DFT (PBEsol) run on In2TeSe, sheet, +0.75% biaxial strain in its plane (remark: doubtful) finished: conduction band minimum below the vacuum level = 4.27 eV
DFT (PBE) run on Ta4NbC5 (I4/mmm), at 2 GPa finished: length of lattice vector a = 3.159 Å, c-axis lattice parameter = 22.33 Å, ρ = 13.06 g/cc, mean nearest-neighbour (NN) spacing = 2.226 Å, shortest Nb–neighbor distance in the first coordination shell = 2.234 Å, d_max from Nb to its first coordination shell = 2.244 Å
PBE+D3(BJ) run on Ta2Mo2S5Se3 (Pm) finished: shortest Ta–neighbor distance in the first coordination shell = 2.430 Å, d_max from Ta to its first coordination shell = 2.587 Å
WC run on rock-salt CsF (Fm-3m) finished: theoretical E_g^dir = 5.745 eV
PBE+D3 run on cinnabar (HgS) (P3_221), -2.25% biaxial strain in the (10-10) plane finished: hole effective mass (harmonic mean over directions) = 0.825 m_0
DFT (PBE) run on Ti4C3N (R-3m), -3% biaxial strain in the (0001) plane finished: volume = 9.6 Å^3/atom
DFT (PBE) run on NiMn (R-3m) (remark: doubtful) finished: spin polarization around the Fermi energy = -1.95 %
DFT (PBEsol) run on Ti2W3 (Fmmm) finished: volume = 15.7 Å^3/atom
DFT (PBEsol) run on B2 ScRu (Pm-3m) finished: length of lattice vector a = 3.169 Å, ρ = 7.620 g/cc, mean nearest-neighbour (NN) spacing = 2.744 Å; vs experimental value: a = 3.203 Å (CsCl type), density 7.4 g/cm³ (B2)
PET-OMAD-S (machine-learned potential) run on HfTi3O8 (Immm), +1.5% uniaxial strain along [010] finished: volume = 10.9 Å^3/atom
r2SCAN meta-GGA run on PbSi2N4 (I-42d) finished: lowest optical-branch frequency at the BZ center (negative for an imaginary mode) = 111.7 cm-1, relative permittivity ε_r (electronic contribution, averaged over directions) = 6.628, mean long-wavelength refractive index = 2.575
DFT-LDA run on TiNbC2 (P4/mmm) finished: volume = 10.4 Å^3/atom